We ran HSE on Cd on B's site beside a vacancy of N in free-standing monolayer h-BN and found that its favoured charge state q for E<sub>F</sub> in the middle of the gap is 0.00 e, its largest stable q (signed) is 0.00 e and its most negative stable charge state is -1 e.